DFT results

In the lab, LiI (rock salt, Fm-3m) shows a band gap of 6.1 eV (mostly low-temperature values). HSE06+D3 gives trigonal lithium iodide (LiI) (space group P-3m1) a calculated minimum direct band gap of 5.219 eV.
optB86b-vdW gives TiZr3S5Se3 (space group P3m1) (remark: doubtful: the gap is so narrow that the bands may be crossed or inverted) a calculated minimum direct band gap of 0.124 eV.